## Mg1 O2 Zn1(010) slab [C2/m, no. 12], 6.0 Å thin film
DFT (r2SCAN) results
surface energy: 1.99 J/m²

## FeNiI2Br2, sheet
DFT (PBEsol) results
net moment: 1.00 μB per atom

## Al1 Co1 Rh1 Ti1(110) slab [P4mm, no. 99], 4.2 Å thin film
DFT (PBE) results
work function: 4.54 eV

## Mg4 O5 Zn1(100) slab [C2/m, no. 12], 17.2 Å thin film
r2SCAN+rVV10 results
remark: doubtful: it includes the strain energy of another functional's geometry
surface energy: 3.46 J/m²

## wurtzite HgS [P63mc], (10-10) surface, 10.8 Å film
r2SCAN+D4 results
remark: doubtful: it includes the strain energy of another functional's geometry
surface energy: 0.29 J/m²

## Ba-I
DFT (PBE) results
density of states within about 0.4 eV of the Fermi level: 1.481 states/eV per atom
shear modulus (Hill average): 5.58 GPa
Young's modulus (Hill average): 13.80 GPa
elastic constant C11: 11.70 GPa
elastic constant C12: 7.28 GPa
elastic constant C44: 10.18 GPa
measured: shear modulus = 5 GPa, Young's modulus = 12.7 GPa (293 K, low reliability), C11 = 12.6 GPa (single crystal), C12 = 8 GPa (single crystal), C44 = 9.5 GPa (single crystal)

## Ca1 Mg1 Si1(001) slab [Pnma, no. 62], 4.1 Å thin film
DFT (PBEsol) results
surface energy: 0.83 J/m²

## Pd1 Pt1 Te2 [C2/m, no. 12]
PET-OMAD-S (machine-learned potential) results
remark: without LO-TO splitting
top optical phonon: 202 cm⁻¹

## W2Cr2CN [P4mm], neutral W vacancy (next to 4 C and 1 N), 24-atom cell, from the pure elements
MACE-MPA-0 (machine-learned potential) results
defect formation energy: 1.77 eV

## Ca1 Mn2 Sb2 [P-3m1, no. 164], lead-on-antimony substitution, on 1 of 12 sublattice sites
DFT (PBE) results
substitution energy: 1.33 eV

## Al5 As4 P1(100) slab [Imm2, no. 44], 6.0 Å thin film
DFT (PBE) results
mean distance to the nearest neighbour: 2.425 Å
distance between the film's outermost nuclei: 4.527 Å
shortest distance between two atoms: 2.339 Å

## Br1 Cd2 Cs2 I5 [I4/mmm, no. 139]
DFT (PBEsol) results
elastic Debye temperature: 141.2 K

## Mg4 Se3 Te1 [R3m, no. 160], neutral selenium vacancy defect (site 2 of 3), biaxial ε∥ = -3%, (0001) plane in the ordered lattice's basis, cell size 32 atoms
hybrid DFT (HSE06) results
calculated widest gap near the Fermi level: 1.907 eV
calculated gap between filled and empty levels: 1.907 eV

## La2 O9 Si3 [P63/m, no. 176], neutral oxygen self-interstitial, cell size N_atoms = 28
DFT (LDA) results
calculated widest gap near the Fermi level: 4.301 eV
calculated gap between filled and empty levels: 4.301 eV

## Mg1 O1(110) slab [Fm-3m, no. 225], 16.4 Å thin film
DFT (r2SCAN) results
ionization potential: 4.83 eV
measured: Mg1 O1 (Fm-3m): ionisation energy = 6.7 eV (MIES)

## Al1 Ga1 N6 Sc4 [C2/m, no. 12]
MACE-MPA-0+D3(BJ) (machine-learned potential) results
volume: 10.4 Å³ per atom

## Cl4 Mg1 Zn1 [C2/m, no. 12]
PBE+D3(BJ) results
energy of formation: -1.62 eV per atom

## C15 ZrV2 [Fd-3m, no. 227], hafnium-on-zirconium substitution, 25% Hf substitution
DFT (PBEsol) results
density of states within about 0.4 eV of the Fermi level: 1.707 states/eV per atom

## Bi1 Sb3 Se3 Te3 [Pm, no. 6], atomically thin sheet, layer count 1
PET-OMat-S+D3(BJ) (machine-learned potential) results
cleavage energy: 0.40 J/m²

## CdZn3O4 [Cm]
DFT (PBEsol) results
lowest optical phonon at the zone centre (negative if imaginary): 58.47 cm⁻¹

## S1 Se4 Zn5 [I-4m2, no. 119]
PET-MAD-S 1.6 (machine-learned potential) results
shear modulus (Hill average): 30.82 GPa
Young's modulus (Hill average): 79.55 GPa
elastic constant C11: 111.6 GPa
elastic constant C12: 28.26 GPa
elastic constant C13: 50.31 GPa
elastic constant C33: 89.20 GPa

## C3 Ta2 Zr1 [P-3m1, no. 164]
DFT (r2SCAN) results
lattice constant a: 3.206 Å
lattice constant c: 7.871 Å
density: 11.59 g/cm³
mean distance to the nearest neighbour: 2.252 Å
shortest distance between two atoms: 2.234 Å

## wurtzite AlAs [P63mc]
DFT (r2SCAN) results
calculated smallest direct gap: 2.268 eV
measured: AlAs (F-43m): smallest direct gap = 3.02 eV (300 K)

## Ru3 Ta1 [Pm-3m, no. 221], iron-on-ruthenium substitution, on 1 of 24 sublattice sites
DFT (PBE) results
density of states within about 0.4 eV of the Fermi level: 1.111 states/eV per atom
spin polarisation near the Fermi level: -2.93 %
net spin moment of the cell: 1.714 μB
largest spin moment on one atom: 2.011 μB